Computed values

At the PBEsol on HSE06 geometries level, Be on Al's site in alpha-Al2O3 (R-3c) (charge +2, spin 3/2, about C3 symmetry, nucleus: Al with 6 O at 1.85 to 1.97 Å, 1.92 Å from the atom with the most spin, mean of 3 alike) shows a net spin on the atom (in its Voronoi cell) of -0.003 electrons.
At the RPBE//rev-vdW-DF2 level, the reaction Ru(dmpd)2* → Ru(CH3C(CH)CHC(CH2)CH3)(dmpd)* + H* on Ru(0001) precovered with 7.5 O per nm² (1.59 nm² cell, dmpd: 2,4-dimethylpentadienyl) shows an energy of the transition state less that on the clean surface, both relative to the gas of 0.68 eV.
At the rev-vdW-DF2 on r²SCAN+rVV10 geometries level, the reaction Si-C + H2S → Si-SH + H-C of one molecule with one Si-C bond in CH2-bridged OSG (SiCOH) with CH2 at 25% of the bridging sites (modeled as Si32C16O48H32) (at one 1.87 Å Si–C linkage selected for a low-energy saddle point, target Si bonded to 2 O and 2 C, leaving C to 2 H and 2 Si, with Si–C–X angles of 109°, 110° and 111°) (remark: not checked against measurements; the glass is a bond-switching model) shows an energy of the molecule beside the bond before it reacts (relative to the free gas and the empty glass) of -0.57 eV.
At the ωB97X-D3(BJ) level, the pre-reactive complex for the protonolysis reaction SiH2I2 + HN(CH3)2 → SiH2IN(CH3)2 + HI in the gas phase (2S+1 = 1) shows a Si-I distance (bond that the reaction breaks) of 2.45 Å, a Si-I Mayer bond order (bond that the reaction breaks) of 1.06, a H-N distance (bond that the reaction breaks) of 1.02 Å, a H-N Mayer bond order (bond that the reaction breaks) of 0.95, a Si-N distance (bond that the reaction forms) of 2.19 Å and a Si-N Mayer bond order (bond that the reaction forms) of 0.44.
At the RPBE//rev-vdW-DF2 level, the reaction Ru(acac)3* → Ru(acac)2* + acac* on Al-terminated RuAl(100) precovered with 2.5 CH3 per nm² (1.61 nm² cell, acac: acetylacetonate) (remark: the clean surface's value is doubtful; DFT didn't follow the whole path) shows an energy of the transition state less that on the clean surface, both relative to the gas of -0.31 eV.
At the r²SCAN+rVV10 level, a C atom (in a molecule with no bond to the surface; bonded to 3 H and N; C-N 1.45 Å; one of 2 alike) of intact adsorbed Ta(NMe2)5 on bare NiAl(110) (coverage 1.08 per nm²) shows a shortest bond length C-H of 1.09 Å, a longest bond length C-H of 1.10 Å and a height above the adsorbate-free surface's top heavy atom of 7.7 Å.
According to DFT (r2SCAN), B replacing Si at the NiSi2(111)/TiN(111) coincidence interface (Si-terminated NiSi2, N-terminated TiN) (one solute atom per 0.88 nm², with TiN strained -2.8% and -2.8% to fit a 7:12 surface-cell match at 10.9° rotation) (remark: not checked against measurements; an idealized interface, with no sites tried inside the TiN; the solute relaxes over 1 Å off that site) has a segregation energy from a substitutional site in bulk NiSi2 (negative if bound) (most stable site) of -0.98 eV.
According to DFT-PBEsol, antipolar Pbca-ZrO2 with 3.12% of the host cations replaced by beryllium and 1.56% of the oxygen sites left vacant to compensate (Zr31BeO63 SQS supercell, one configuration, matched to the polar phase's (001) plane at 0% biaxial strain, own lowest-energy orientation) (remark: not checked against measurements) has a shortest edge of the pseudocubic cell of 5.015 Å, a middle edge of the pseudocubic cell of 5.069 Å and a longest edge of the pseudocubic cell of 5.253 Å.
At the DFT (r2SCAN) level, an O atom (bonded to 1 In, 1 Ga and 2 Zn at 1.93 to 2.07 Å) in amorphous In-Ga-Zn oxide (In:Ga:Zn = 1:2:1) (defect-free, quenched sample 8) (remark: such values missed their lab check; a learned potential made the glass) shows a quadrupole coupling C_Q of ¹⁷O of 2.82 MHz and a field-gradient asymmetry η of 0.57.
According to DFT-PBEsol, a 6-atom Sn cluster on bare C54-TiSi2(001) (lowest form found, unreacted with the surface) (remark: the same calculation in r2SCAN+rVV10 missed its lab check; the thin slab distorts; the surface is metastable, as it has a lower form) has a binding energy per atom against isolated adatoms (positive if bound) of -0.04 eV and an energy to split into adsorbed clusters of 4 and 2 atoms of 0.08 eV.
At the r²SCAN ΔSCF on r²SCAN+rVV10 geometries level, a C atom (bonded to 3 F and C; one of 2 alike) of intact adsorbed hexafluoroacetylacetone (enol) on OH-terminated amorphous InGaZnO4 (6.9 OH nm⁻²) (0.86 nm⁻² coverage) (remark: not checked against measurements; one small patch, and a learned potential made the glass; the surface is metastable, as it has a lower form; at best metastable, as a reacted form is lower; a bond of the surface opens) shows a core-level C 1s binding-energy shift (relative to C bonded to 3 F and C in gaseous Hhfac, a mean over 2 such atoms) of -1.69 eV, an initial-state part of the C 1s shift (relative to C bonded to 3 F and C in gaseous Hhfac, a mean over 2 such atoms) of -0.71 eV and a final-state (screening) part of the C 1s shift (relative to C bonded to 3 F and C in gaseous Hhfac, a mean over 2 such atoms) of -0.98 eV.
At the r²SCAN on HSE06 geometries level, the Nb_Sn-In_Sn complex in rutile O2Sn (P42/mnm) (charge +1, spin 1/2, about Cs symmetry, nucleus: In with 6 O at 2.09 to 2.28 Å, part of the defect, 2.28 Å from the atom with the most spin) (remark: the isotropic part lacks core polarization) shows an isotropic ¹¹⁵In hyperfine coupling a of -54.6 MHz and an axial ¹¹⁵In hyperfine coupling b (A∥ = a + 2b) of -1.82 MHz.
At the PBEsol on HSE06 geometries level, interstitial H (charge -1; 5.4 Å into the amorphous Si3N4 from the interface at the N face (000-1) of Al0.25Ga0.75N; nearest its centre are H at 0.0 Å, Si at 1.4 Å and H at 1.7 Å) in a stack of polar-oriented Al0.25Ga0.75N with Si3N4 overlayers (remark: atoms' shifts narrowly missed their lab check; one small model of the interface; includes a wider rearrangement of the stack) shows an initial-state Si 2p binding-energy shift caused by the defect (one atom 3.1 Å from the defect's centre, the lower in value of 2 sorts there) of -0.41 eV, an initial-state Si 2p binding-energy shift caused by the defect (one atom 3.1 Å from the defect's centre, the higher in value of 2 sorts there) of -0.09 eV and an initial-state Si 2p binding-energy shift caused by the defect (one atom 3.3 Å from the defect's centre) of -0.22 eV.
At the PBEsol ΔSCF on r²SCAN+rVV10 geometries level, a C atom (in a molecule with no bond to the surface; bonded to N and 2 C; C-N 1.36 Å, C-C 1.39 to 1.41 Å) of intact adsorbed benzotriazole on OH- and H-passivated Si(100)-2×1 (one of each per dimer, OH lining one side of the row and H the other) (0.85 nm⁻² coverage) (remark: not checked against measurements; the surface is metastable, as it has a lower form) shows a core-level C 1s binding-energy shift (relative to C bonded to N and 2 C in gaseous benzotriazole, 1.36, 1.39 and 1.41 Å from its heavy neighbours) of -0.60 eV.
At the DFT (r2SCAN) level, an O atom (neighbours Ga at 1.86 Å (which has 4 O), In at 2.16 Å (5 O), In at 2.46 Å (6 O); 2.06 Å from the defect) at an O vacancy (charge +2; the missing O was bonded to 2 In and 1 Ga; nearest metals Ga at 2.1 Å, In at 2.4 Å, In at 2.4 Å, In at 3.5 Å and Ga at 3.7 Å) in amorphous In-Ga-Zn oxide (In:Ga:Zn = 3:2:1) (remark: such values missed their lab check; a learned potential made the glass) shows a quadrupole coupling C_Q of ¹⁷O of 5.80 MHz and a field-gradient asymmetry η of 0.34.
According to PBE0-D3(BJ) on r²SCAN+rVV10 geometries, the reaction Al-O + H2 → Al-H + H-O of one molecule with one Al-O bond in amorphous phase of LaAlO3 (attack at Al with 5 O nearest neighbors, breaking a typical 1.81 Å bond to O, which has 2 Al and 1 La neighbors and bond angles of 114° and 125° with that bond) (remark: a learned potential made the glass; the attacked bond doesn't fully break) has a theoretical gap of the cell at Γ (at the transition state) of 5.59 eV and a theoretical gap of the cell at Γ (in the product) of 5.63 eV.
According to PBE0-D3(BJ)//ωB97X-D3(BJ) (ωB97X-V for some structures), the reactant complex of the gas-phase abstraction Ru(chd)(CO)3 + Br → Ru(cyclo[CH2CHCHCHCHCH])(CO)3 + HBr (doublet; chd: 1,3-cyclohexadiene) (remark: not checked against measurements) has an enthalpy at 298 K relative to the separated reactants of -94.4 kJ/mol.
At the hybrid DFT (HSE06) level, Zn_Ge in rutile GeO2 (P42/mnm) (charge 0, spin 1, about Cs symmetry, nucleus: O with 2 Ge at 1.83 Å and 1 Zn at 1.98 Å, 2.81 Å from the atom with the most spin, mean of 2 alike) shows an isotropic ¹⁷O hyperfine coupling a of -9.42 MHz, an axial ¹⁷O hyperfine coupling b (A∥ = a + 2b) of -5.45 MHz, a quadrupole coupling eQVzz/h of ¹⁷O of 7.65 MHz, a field-gradient asymmetry η of 0.26, a net spin on the atom (in its Voronoi cell) of 0.068 electrons and a net s spin on the atom (in its PAW sphere) of 0.003 electrons.
At the DD-PBE0 on HSE06 geometries level, Ga_P in zinc-blende GaP (charge -1, spin 1/2, about Cs symmetry, nucleus: Ga with 4 Ga at 2.35 to 2.52 Å, part of the defect and with the most spin) shows a net spin on the atom (in its Voronoi cell) of 0.248 electrons.
According to DD-r²SCAN, Ge_Ti in anatase O2Ti (overall spin moment 1 μB when the defect charge is +1, 0 μB when it is 0) (remark: such barriers missed their lab check, and real ones can be far lower) has a classical capture barrier from the configuration-coordinate curves (electron capture at charge +1) of 0.47 eV.
At the LAK on r²SCAN geometries level, an O atom (bonded to 2 In, 1 Ga and 1 Zn; 3.33 Å from the defect) at an O vacancy (charge 0; the missing O was bonded to 2 Ga and 1 Zn; nearest metals Ga at 1.5 Å, Ga at 1.7 Å, Zn at 2.1 Å, Ga at 3.2 Å and In at 3.5 Å) in amorphous oxide with a metal composition of In:Ga:Zn = 10:1:1 (remark: such values missed their lab check; a learned potential made the glass; it may ionize in a larger cell) shows a quadrupole coupling C_Q of ¹⁷O of 3.78 MHz.
According to DFT (r2SCAN), a Si dangling bond (backed by three O) with added O near the interface of SiO2 on Si0.75Ge0.25(001) strained to Si (d_int = 3.6 Å (in a-SiO2, from interface #2)) (remark: one site in one model; a lower electronic state wasn't relaxed; the site was built around H, so may be tight; a lower structure may be missing; the passivant also bonds to other atoms; not checked against measurements) has a binding energy (positive if bound) relative to a free O atom (charge -1 before and after) of 7.21 eV.
At the r²SCAN+rVV10//rev-vdW-DF2 level, solid Cr(C6H9)(C5H5)(CO)2 (C6H9 has SMILES C1=CCCC[CH-]1) (molecular crystal, space group P21/c, 4 formula units per primitive cell) (remark: the same calculation in rev-vdW-DF2 missed its lab check on differences between like compounds; melting and decomposition are ignored) shows a log10 of the vapor pressure in Pa (25 °C) of -2.4, a log10 of the vapor pressure in Pa (50 °C) of -1.0, a log10 of the vapor pressure in Pa (100 °C) of 1.2, a log10 of the vapor pressure in Pa (150 °C) of 2.9 and a sublimation temperature at a vapor pressure of 1 Torr of 398 K.
At the binary-encounter-Bethe (BEB) theory on G0W0 levels//ωB97X-D3(BJ) level, gaseous BCl3(thf) (name: trichloro(tetrahydrofuran)boron) (remark: this method missed its lab check) shows a peak total electron-impact ionization cross section of 24.4 Å².
At the r²SCAN with a full core hole level, an O atom (of a hydroxyl; neighbours Ga at 1.89 Å (which has 4 O), Ga at 2.15 Å (5 O); H at 0.999 Å; 1.0 Å from the defect) at interstitial H (charge +1; as a hydroxyl; nearest metals Ga at 2.4 Å, Zn at 2.6 Å, Zn at 2.6 Å, Ga at 2.6 Å and Zn at 2.7 Å) in amorphous Ga-Zn oxide (Ga:Zn = 1:1) (1 eV broadening, energy scale calibrated to ZnO's measured peak) (remark: not checked against measurements; a learned potential made the glass) shows a peak cross-section of the O K-edge absorption (1st of 2 peaks) of 0.82 Mb and a peak cross-section of the O K-edge absorption (2nd of 2 peaks) of 1.46 Mb.
According to B3LYP-D4/C-PCM, the aqueous cleavage of the Sn-O bond of Sn(CH3)(OH)2-OSn(OH)2CH3 (a cluster model of a tin-oxo resist) by two HF (microsolvated by 3 additional H2O, c(preassociated etchant) = 1 mol/L, entering ligand first adds to the metal center) (remark: this method missed its lab check; the metal has fewer neighbors than in many solids, so may react far more easily than its film; the metal may hold too few waters; ωB97M-V's barriers on metals are below measured ones; forms with a further bridge, which can be much lower, were left out) has a Gibbs energy rise at 25 °C (between the two points that set ωB97M-V's barrier) of 32.3 kJ/mol.
According to r²SCAN+rVV10//rev-vdW-DF2, the reaction MoH2(Cp)* → MoH2* + (Cp)* on Mo/Si-terminated tetragonal MoSi2(110) (remark: the same calculation in rev-vdW-DF2 missed its lab check) has an activation barrier from the adsorbed reactant of 2.13 eV.
At the hybrid DFT (HSE06) level, interstitial carbon near the interface between amorphous Al2O3 and the underlying amorphous InGaZn4O7 (depth 1.8 Å in amorphous InGaZn4O7 measured from interface 1, bonds to 3 O in the +4 charge state and to 1 O and 2 Zn in the 0 state) (remark: one site in one model) shows a net spin moment (charge state 0) of 0.00 μB, a length of the C atom's shortest bond, to O (charge state 0) of 1.279 Å and an intrinsic atomic orbital (IAO) charge of the C atom (charge state 0) of -0.60 e.
According to DD-r²SCAN, the W_Hf-Al_Hf complex in HfO4Zr (Pc) (atomically ordered alloy, global-minimum geometry for each charge state q) (remark: not checked against measurements) has a relaxation volume (charge -1, Fermi level at the valence band top) of -5.0 Å³ and a relaxation volume (charge -1, Fermi level at the conduction band bottom) of -7.1 Å³.
According to HSE06-D3//r²SCAN+rVV10, Ta(NMe2)5 adsorbed on bare GaAs(110) (associative (non-dissociative) adsorption at 0.74 nm⁻²) (remark: the same calculation in r2SCAN+rVV10 missed its lab check) has an adsorption energy (negative if bound) of -1.66 eV.
According to r²SCAN on HSE06 geometries, Ca on Ga's site next to Fe on Ga's site in wurtzite GaN (P63mc) (charge 0, spin 2, about Cs symmetry, nucleus: Ga with 4 N at 1.94 to 1.97 Å, 3.16 Å from the atom with the most spin, mean of 2 alike) has a quadrupole coupling eQVzz/h of ⁶⁹Ga of 7.74 MHz and a net spin on the atom (in its Voronoi cell) of 0.009 electrons.
At the ωB97X-D3(BJ) level, gaseous Pt(OH)(Me-amd)⁻ (doublet, rearranged, anion of: (N,N'-dimethylacetamidinato)(hydroxo)platinum) shows a zero-point energy of 3.935 eV.